VCrW6 in Pmmm, No. 47, m/n superlattice, m = 1, n = 1 by r2SCAN => average distance d_avg from Cr to the 8 nearest atoms 2.679 Å